{"formula": "monoclinic magnesium tantalum oxide MgTaO2", "sg": "C2/m, monoclinic", "xc": "PBEsol", "remark": "doubtful: it relaxed to a cell whose proportions differ from the given one's by over 8%", "average volume per atom [A^3/atom]": 9.9}
{"formula": "tetragonal Ag2MgSiO4", "sg": "I-4, tetragonal", "xc": "SCAN", "remark": "doubtful", "hole conductivity effective mass (directional harmonic mean) [m_0]": 2.361}
{"formula": "rhombohedral MgIn2SiO6", "sg": "R-3, rhombohedral", "case": "on the lattice of MgY2SiO6", "xc": "r²SCAN", "average distance from each atom to its closest neighbor [Å]": 1.892, "avg. NN distance at the In site (3 neighbors) [Å]": 2.105}
{"formula": "rhombohedral LiFeHfZrO6", "sg": "R3, rhombohedral", "xc": "PET-OMat-S (machine-learned potential)", "incompressibility [GPa]": 130}
{"formula": "zinc-blende GaSb", "sg": "F-43m", "case": "-2.4% biaxial strain in the (001) plane, other dimensions held", "xc": "PBEsol", "lowest optical-branch frequency at the BZ center (negative for an imaginary mode) [cm-1]": 234.1}
{"formula": "triclinic TeBr", "sg": "P-1, triclinic", "case": "on the lattice of TeI", "xc": "r²SCAN+D3(BJ)", "calculated band gap E_g [eV]": 1.02}
{"formula": "hexagonal perovskite CsVCl3", "xc": "PET-OMat-S (machine-learned potential)", "formation energy per atom [eV per atom]": -1.72}
{"formula": "rhombohedral intermetallic Mg4PdHg2", "sg": "R-3m, rhombohedral", "xc": "BEEF-vdW", "average volume per atom [A^3/atom]": 21.6}